DFT-r2SCAN predicts that Ga5Rh6Zr (Cmmm) has a modulus of elasticity in shear of 73.7 GPa, a Young's modulus E of 198 GPa, a negative ratio of transverse to axial strain of 0.34, a theoretical density of 10.3 g/cc, a bulk modulus of 205 GPa and a universal elastic anisotropy (A_U) of 0.67.
DFT-r2SCAN gives Y2GaAs (Cmcm) an As quadrupolar coupling constant C_Q (absolute value) of 23.2 MHz and a max. NQR freq. (As) of 11.8 MHz.